When a (11-20) slab of trigonal Ca2MgO3 (space group P-3m1) (4.9 Å slab) is calculated with rev-vdW-DF2, the electron affinity is 2.43 eV.
When the (001) surface of Mg2SiO4 (space group Fddd) (5.4 Å film) is calculated with r²SCAN, the electron affinity is 3.16 eV.